Computed values

orthorhombic MgPtGe in Pnma; DFT (r2SCAN); heat of formation: -0.6 eV/atom